Computed values

r²SCAN gives the 193Ir Mössbauer spectrum of cubic AlPdIrSc in F-43m an isomer shift against Ir metal (Ir) of 0.87 mm/s and a quadrupole splitting (Ir) of 0.00 mm/s.
r2SCAN+U predicts that monoclinic VFeCa2O6 in P21/c has a hole mass (at 2° from the normal to the ab plane) of 2.5 m_e, a hole mass (along b) of 3.7 m_e and a hole mass (at 2° from a) of 4.8 m_e.
r2SCAN+rVV10 shifted to the HSE06 gap gives tetragonal HgRb3Cl5 in I4/mcm a refractive index at long wavelengths of 1.69, an electronic permittivity of 2.86, a refractive index at 589 nm of 1.72, a birefringence at long wavelengths of 0.019, a birefringence at 589 nm of 0.021 and a Abbe number of 31.
r²SCAN gives Fe2PtAu in P4/mmm a site moments (Fe) of 3.23 μB, a site moments (Pt) of 0.39 μB and a site moments (Au) of 0.04 μB.
r2SCAN+rVV10 gives Li2TlReBr8 in P-1 an electron density of states mass of 2.7 m_e, an effective density of conduction states at 300 K of 1.1e+20 per cm³, a distance to the next conduction band of its spin of 0.54 eV, a hole mass of 0.53 m_e, a hole density of states mass of 1.7 m_e and an effective density of valence states at 300 K of 5.7e+19 per cm³.
r2SCAN+rVV10 gives orthorhombic C4H10I3NOPb in P212121 an energy above hull of 119 meV/atom, a cohesive energy of 3.83 eV/atom, a density of 3.87 g/cm³ and a formation energy with spin-orbit coupling of -0.351 eV/atom.
r²SCAN predicts that orthorhombic Zn5VTi6 in Cmmm has a net moment of 0.0 μB per atom.
r²SCAN gives tetragonal PbNa6O5 in I4mm a mean electron mass of 0.39 electron masses.
r²SCAN gives orthorhombic AuPd3Ca in Imma a resistivity times mean free path along worst axis of 27.8 ×10⁻¹⁶ Ω m².
r²SCAN predicts that Li3ScAs2 in P-3m1 has a nearest neighbours (Li–As) of 2.48 Å, a nearest neighbours (Li–Li) of 2.59 Å and a nearest neighbours (Sc–As) of 2.84 Å.
r2SCAN+rVV10 shifted to the HSE06 gap gives Fr4US5 in I4 a refractive index at long wavelengths of 2.11, an electronic permittivity of 4.44, a refractive index at 589 nm of 2.29, a birefringence at long wavelengths of 0.128, a birefringence at 589 nm of 0.186 and an onset of direct absorption at 1 per μm of 2.45 eV.
r²SCAN predicts that hexagonal In3PtSc3Ge2 in P-62m has a mean interband ε2 from 800 to 2500 nm of 18.
r²SCAN gives tetragonal Zn2Co4Fe2C in I4/mmm a net moment of 1.1 μB per atom.
r²SCAN gives monoclinic SnHfGe2O7 in C2 an electron mass (at 22° from c) of 0.97 m_e, an electron mass (along b) of 1.8 m_e and an electron mass (at 5° from [101]) of 5.5 m_e.
r²SCAN predicts that orthorhombic Cu3PdY3 in Imm2 has a reflectance (450 nm) of 43 %, a reflectance (550 nm) of 55 %, a reflectance (633 nm) of 68 % and a reflectance (650 nm) of 70 %.
r²SCAN gives Hf2NbRh in P4/mmm a width of hyperbolic range of 0.00 eV and a mean interband ε2 from 800 to 2500 nm of 50.